SiO2(101) (α-cristobalite, 4.9 single silanols/nm²), reaction O-Sn(NMe2)3* + H2S → O-Sn(NMe2)2(SH)* + HNMe2 (co-reactant's ligand exchange; following O-H* + Sn(NMe2)4 → O-Sn(NMe2)3* + HNMe2; the grafted Sn is bonded to one O of the surface), cell area 1.63 nm² | transition-state theory on HSE06-D3(BJ)//r2SCAN+rVV10 (remark: r2SCAN+rVV10 missed its lab check on barriers) | log10(k/s⁻¹) for barrier crossing from an intermediate at 300 °C: 11.2 | log10(k/s⁻¹) for barrier crossing from an intermediate at 400 °C: 11.4